First-principles data

compound	case	functional	remark	lower bound of log10 of the TiN(100)-to-Si$_3$N$_4$ uptake-rate ratio at 150 °C	upper limit of log10 of the uptake rate on TiN(100) over that on Si$_3$N$_4$ at 150 °C
clean TiN(100) versus NH$_2$/NH-terminated amorphous Si$_3$N$_4$ (4.3 and 4.3 nm⁻², respectively)	initial uptake of bis(ethylcyclopentadienyl)ruthenium after the inhibitor acetic acid (100 Pa; a layer with a one-molecule gap in each cell wherever it stays), at 10 Pa precursor	transition-state theory on optB88-vdW//r²SCAN+rVV10 (no better than guessing on published processes)	r2SCAN+rVV10 missed its lab check on sticking probabilities; first steps on ideal surfaces, not a film's selectivity; one patch of a glass that a learned potential made; the limits are for a further step that takes 1 s or no time; the slab has a lower form; this approach missed its lab check on selectivity; uptake on Si3N4 is rough; uptake on TiN(100) is rough	19.4	27.3